Calculated properties

formula, symmetry, system, functional, remark, result
Ca-doped wurtzite Zn0.67Mg0.33O with Ca on 16.7% of cation sites, -, "stress-free, one quasi-random Zn24Mg16Ca8O48 cell, single domain", r2SCAN+rVV10, this method missed its lab check, "piezoelectric constant d33 37.3 pm/V; piezoelectric constant d31 -15.2 pm/V; piezoelectric constant d15 -10.2 pm/V; piezoelectric constant d33,f of a clamped film (along c) 13.74 pm/V"
GaN (gallium(III) nitride), -, "V_Ga-Fe_Ga complex, net spin 2 μB at charge 0 and 3 μB at charge -1", r2SCAN, the spin is unsure; may be a broken-symmetry spin state; this method missed its lab check, transition level above valence band (0/-1) 0.97 eV; transition level below conduction band (0/-1) 1.39 eV
the aqueous cleavage of the Si-P bond of SiF3-PH2 (a cluster model of phosphorus-doped silicon) by water, -, "3 further explicit waters, in pure water, associative path", B3LYP-D4/C-PCM, this method missed its lab check, Gibbs energy rise at 25 °C (between the two points that set ωB97M-V's barrier) 34.8 kJ/mol
MgO2Zn, No. 26, "point defect Cu_i, an ordered alloy", r2SCAN with HSE06 band edges, a lower state may be missing; an unsure finite-size correction; such peaks were too low in GaN, emission peak if radiative (electron capture at charge +2) 1.50 eV
Ga-Zn-O in the amorphous phase (Ga:Zn at. ratio 1:1), -, H on metal at an O vacancy holding one H (charge +1), LAK on r2SCAN geometries, "such values missed their lab check, which had only other elements; a learned potential made the glass; some sites include a lasting rearrangement of the glass", size of the quadrupole coupling C_Q of ²H (mean over 24 sites) 0.073 MHz; size of the quadrupole coupling C_Q of ²H (lowest of 24 sites) 0.048 MHz; size of the quadrupole coupling C_Q of ²H (highest of 24 sites) 0.109 MHz; scatter (1σ) of the size of the quadrupole coupling C_Q of ²H (over 24 sites) 0.015 MHz; size of the quadrupole coupling C_Q of ²H (mean over the 11 sites where it's bonded to 1 Ga and 1 Zn) 0.075 MHz; size of the quadrupole coupling C_Q of ²H (mean over the 6 sites where it's bonded to 2 Zn) 0.076 MHz
TiN (titanium mononitride), No. 225, "ordered Sc-for-Ti substitution (1 per 8 Ti sites), neutral Ti7ScN8 cell of symmetry Fm-3m, in tension along [100], other stresses relaxed", r2SCAN, -, strain energy (at 15% tensile strain) 205.4 meV/atom; strain energy (at 17.5% tensile strain) 252.9 meV/atom; strain energy (at 20% tensile strain) 298.9 meV/atom
gas-phase dissociation BMe2(CH2SiMe3) → BMe(CH2SiMe3) + CH3, -, -, ωB97M-V//ωB97X-D3(BJ), not checked against measurements, bond dissociation energy at 0 K 4.48 eV
hydroxyl-covered (0001) face of alpha-Al2O3 with 15.3 bridged OH groups/nm², -, "band of the Al-O stretch of OH bonded to two Al (3 modes per cell) at the reacting site after the step O-SiMe3* + Al2Me6 → O-Al2Me5* + SiMe4 (earlier: SiMe3(NMe2) binds at O-H and loses NMe2 as HNMe2), 1.4 nm² cell", r2SCAN+rVV10, "such values missed their lab check in r2SCAN+rVV10; the product may have lower forms; less sure, as it couples to atoms that were held", harmonic wavenumber (intensity-weighted mean) 673 cm-1
Al2O3/4H-SiC(0001) interface, -, O atom (bonded to 4 Al at 1.84 to 2.20 Å; 4.3 Å from the defect's centre; 3.1 Å into the amorphous Al2O3 from the interface at the Si face (0001) of 4H-SiC) at an O vacancy (charge +2; 5.3 Å into the amorphous Al2O3 from the interface at the C face (000-1) of 4H-SiC) in a stack, r2SCAN ΔSCF on HSE06 geometries, atoms' shifts narrowly missed their lab check; one small model of the interface; includes a wider rearrangement of the stack; not converged with the cell's size, core-level O 1s binding-energy shift (relative to the same atom without the defect) 1.60 eV
4H-SiC, P63mc, "C on Si's site next to Mg on Si's site, in its lowest form at each charge", HSE06, the spin is unsure; its two charges lie on unlike sites or axes; not checked against measurements, transition level above valence band (0/-1) 0.79 eV; pressure coefficient of the transition level's height above the valence band (0/-1) -32 meV/GPa; pressure coefficient of the transition level's depth below the conduction band (0/-1) 35 meV/GPa
alpha-niobium dioxide, -, point defect Si_i, r2SCAN, this charge state isn't settled, "distance from the Si atom to its nearest neighbour, O (charge +4) 1.69 Å"
Ga-Zn-O in the amorphous phase (Ga:Zn at. ratio 1:5), -, "O atom (bonded to 4 Zn; 3.13 Å from the defect) at an O vacancy holding two H (charge 0; as two H on metals; the missing O was bonded to 1 Ga and 3 Zn; nearest metals Ga at 1.6 Å, Zn at 2.1 Å, Zn at 2.2 Å, Zn at 3.0 Å and Zn at 3.5 Å)", LAK on r2SCAN geometries, such values missed their lab check; a learned potential made the glass; includes a lasting rearrangement of the glass, quadrupole coupling C_Q of ¹⁷O -1.36 MHz